Simulation summary

r2SCAN meta-GGA gives ZrV4W [F-43m] (at 9 GPa) a lowest optical phonon frequency at Γ (imaginary shown as negative) of 162.6 1/cm. DFT (PBEsol) gives MgCd4SeTe4 [Imm2] a lowest optical phonon frequency at Γ (imaginary shown as negative) of 29.41 1/cm. DFT (PBEsol) gives tetragonal TaTiRu6 [P4/mmm] a lowest optical phonon frequency at Γ (imaginary shown as negative) of 110.0 1/cm, an ab-plane electron-phonon resistivity at 300 K of 20.93 μΩ cm, a c-axis resistivity due to electron-phonon scattering at 300 K of 23.71 μΩ cm, a total EPC strength λ of 1.086 and an electronic mean free path ℓ at 300 K of 2.943 nm. HSE06+D3(BJ) gives rhombohedral BiScSb2S6 [R3m] a lowest optical phonon frequency at Γ (imaginary shown as negative) of 23.77 1/cm. HSE06 hybrid DFT predicts that CaAg4P2 [Cmmm] (-1.6% biaxial strain in the (001) plane) has a lowest optical phonon frequency at Γ (imaginary shown as negative) of 69.91 1/cm. r2SCAN meta-GGA gives hexagonal VGe2 [P6222] a lowest optical phonon frequency at Γ (imaginary shown as negative) of 111.0 1/cm. r2SCAN meta-GGA gives monoclinic Zr2CoNi [P21/m] (at 8 GPa) a lowest optical phonon frequency at Γ (imaginary shown as negative) of 98.33 1/cm. HSE06 hybrid DFT predicts that monoclinic Sr2SnPbSi [Pm] (-1.2% biaxial strain in the (010) plane) has a lowest optical phonon frequency at Γ (imaginary shown as negative) of 50.69 1/cm. PET-OMat-S (machine-learned potential) predicts that L12 Ni3Mn [Pm-3m] has a lowest optical phonon frequency at Γ (imaginary shown as negative) of 211.1 1/cm. SevenNet-l3i5 (machine-learned potential) predicts that tetragonal ZrGeSb [P4/nmm] (+2% uniaxial strain along [001], other dimensions held) has a lowest optical phonon frequency at Γ (imaginary shown as negative) of 46.63 1/cm. PET-OMat-S (machine-learned potential) gives rhombohedral ordered Mg0.8Zn0.2Se [R3m] a lowest optical phonon frequency at Γ (imaginary shown as negative) of 31.55 1/cm, a mean phonon thermal conductivity κph at a temperature of 300 K of 10.93 W m-1 K-1, an in-plane (⊥ c) lattice thermal conductivity at 300 K of 12.16 W m-1 K-1 and an isotropic average of the lattice thermal conductivity tensor at 300 K in the absence of isotopic disorder of 11.52 W m-1 K-1. PET-OMat-S (machine-learned potential) gives monoclinic Cs2Na3LiAsP [Pm] a lowest optical phonon frequency at Γ (imaginary shown as negative) of 34.84 1/cm. Stillinger-Weber (force field) predicts that cinnabar-type CdTe [P3121] has a lowest optical phonon frequency at Γ (imaginary shown as negative) of 22.36 1/cm. optB88-vdW predicts that zincite (ZnO) has a lowest optical phonon frequency at Γ (imaginary shown as negative) of 92.54 1/cm. Stillinger-Weber (force field) predicts that Cd3Hg2Zn3S8 [P3m1] has a lowest optical phonon frequency at Γ (imaginary shown as negative) of 26.41 1/cm. DFT (PBEsol) predicts that triclinic GePb2Si2C4Sn [P1] has a lowest optical phonon frequency at Γ (imaginary shown as negative) of 84.42 1/cm.